a parallel bilayer of SnSe2 sliding from AbC AbC to AbC BcA stacking, sites lettered from the bottom, anions in capitals
functional: r2SCAN+rVV10
remark: not checked against measurements
interlayer binding energy (in AbC AbC stacking): 16.28 meV/Å²
sliding barrier (out of AbC AbC stacking): 26.77 meV per unit cell
sliding barrier per area (out of AbC AbC stacking): 2.123 meV/Å²
sliding barrier (out of AbC BcA stacking): 8.18 meV per unit cell
peak interlayer shear stress (out of AbC AbC stacking): 412 MPa

alpha-aluminum oxide in R-3c, V_Al defect, total magnetic moment 2 μB for q = -1 and 1 μB for q = -2, metastable configuration at q = -1
functional: HSE06 hybrid DFT
remark: the carrier changes its orbital on the way; from an extrapolated curve; such barriers missed their lab check, and real ones can be far lower
classical h⁺ capture barrier (CCD curve crossing, q_initial = -2): 0.05 eV

ordered Mg₀.₇₅Hg₀.₂₅ in P6₃/mmc, cell and coordinates from the r²SCAN meta-GGA
functional: HSE06 hybrid DFT
areal ballistic conductance for transport normal to the (0001) plane: 0.333 ×10¹⁵ S/m²
areal ballistic conductance for transport normal to the (10-10) plane: 0.402 ×10¹⁵ S/m²
areal ballistic conductance for transport normal to the (11-20) plane: 0.403 ×10¹⁵ S/m²
areal ballistic conductance for transport normal to the (10-11) plane: 0.385 ×10¹⁵ S/m²

hydroxylated α-cristobalite SiO₂(101) (single silanols, 4.9 OH/nm²), surface O atom (bonded to H and Si, and to Hf of the adsorbate; donating an H bond to O; 0.1 Å below the adsorbate-free surface's top heavy atom) beside the adsorbed product of the step O-HfCl3* + H2O2 → O-HfCl2(OOH)* + HCl (earlier: HfCl4 binds at O-H and loses Cl as HCl), coverage 0.61 × 10¹⁴ cm⁻²
functional: HSE06 ΔSCF on r2SCAN+rVV10 geometries
remark: its lab check passed, but had no case like this; the product may have lower forms
O 1s core ionization energy (relative to the vacuum level of the surface with no adsorbate, calibrated using one experimental peak): 539.46 eV
oxygen 1s core-electron binding energy shift (ΔCEBE) from the same level in the substrate: 1.51 eV

isolated neutral B–Sn diatomic system, spin-polarized (unrestricted), lowest state found
functional: scalar-relativistic r2SCAN
net number of unpaired electrons at 0.125 Å: 1
net number of unpaired electrons at 0.15 Å: 1
net number of unpaired electrons at 0.2 Å: 1
net number of unpaired electrons at 0.25 Å: 1
net number of unpaired electrons at 0.3 Å: 1
net number of unpaired electrons at 0.35 Å: 1

surface step Rh(CH₂CHCH)(ads) → Rh(ads) + CH₂CHCH(ads) on RhAl(110) with mixed Al/Rh termination
functional: rev-vdW-DF2
remark: this method puts whole depositions too far uphill
reaction energy relative to isolated adsorbed species, without coadsorbate interactions: 0.70 eV

one Ti atom filling a single Ni vacancy 2.1 Å beneath the Al/Ni-terminated (110) facet of NiAl
functional: rev-vdW-DF2
h_Ti above the clean-surface top atomic plane: -1.81 angstrom
Ti displacement from the ideal lattice site: 0.34 angstrom
shortest d(Ti–Ni): 2.50 angstrom
shortest d(Ti–Al): 2.63 angstrom
q_Bader(Ti): 0.90 e
maximum displacement of the host atoms: 0.40 angstrom

CH₃C(C)OH* → CH₃C(C)O* + H* on Rh(111)
functional: harmonic transition-state theory on optB88-vdW//rev-vdW-DF2
remark: the same calculation in rev-vdW-DF2 missed its lab check on barriers
log10 of the forward rate coefficient in s⁻¹ at 200 °C: 9.0
log10 of the forward rate coefficient in s⁻¹ at 300 °C: 9.8
log10 of the forward rate coefficient in s⁻¹ at 400 °C: 10.3
log10 of the reverse rate constant in s⁻¹ at 300 °C, per site at unit coverages: 9.8

the gas-phase reaction TaH(OEt)4 → Ta(OEt)3 + EtOH
functional: CCSD(T)//PBE0-D3(BJ)
remark: not checked against measurements
reaction enthalpy ΔH_r at T = 298 K: 245.3 kJ/mol

MoS2, recoiling Mo atom, 2H polytype, bonded to 6 S, 150-atom cell at 0 K, at r2SCAN+rVV10's lattice, kicked about 3° off the line of one of its bonds, towards that neighbour, 3° from pointing at a bonded neighbour, 130° from the c axis, on a line that passes 0.1 Å from the S atom 2.4 Å ahead, one trajectory after a recoil of 17.2 eV
functional: r2SCAN molecular dynamics
time of maximum potential energy: 135.7 fs
distance of the primary knock-on atom (PKA) from its initial position when the potential energy is highest: 2.41 angstrom
minimum Mo–Mo distance reached in the cell: 2.43 angstrom
minimum Mo–S pair separation r_min attained in the simulation box: 1.81 angstrom
minimum S–S distance reached in the cell: 1.78 angstrom

HF-treated Si(111) (starting termination of one H per top Si, uptake of 2.6 HF per nm²), recoil ejection of SiF3 from the surface, COM kick to SiF₃ along the outward normal, E_recoil = 5.535 eV, 1 Si-Si bond to slab, group's Si at depth 0.65 Å from topmost atom, A_cell = 1.15 nm², T = 0 K, one run
functional: r2SCAN molecular dynamics
force pulling the SiF₃ fragment back toward the surface at 14.8 fs: 2.15 eV/Å
force pulling the SiF₃ fragment back toward the surface at 31.3 fs: 2.31 eV/Å
force pulling the SiF₃ fragment back toward the surface at 50.8 fs: 1.96 eV/Å
force pulling the SiF₃ fragment back toward the surface at 73.3 fs: 1.63 eV/Å
force pulling the SiF₃ fragment back toward the surface at 103.3 fs: 0.81 eV/Å

4H-SiC in P63mc, Ge on C's site, 4H polytype, hexagonal (h) C site, charge +1, 1 unpaired electron, no free-carrier scattering, 1e20 defects/cm³, averaged over directions
functional: PBEsol (partly with r2SCAN force constants) + T-matrix and Boltzmann transport
remark: the same calculation in r2SCAN missed its lab check on dopants that give free carriers; the defect's scattering is probably a little low; leaves out scattering by the defect's spin or reorientation; rough, as its electronic state depends on the k-points; sensitive to a small gap between the defect's levels
phonon thermal conductivity at 200 K: 221 W/m·K
phonon thermal conductivity at 400 K: 107 W/m·K
phonon thermal conductivity at 600 K: 75.6 W/m·K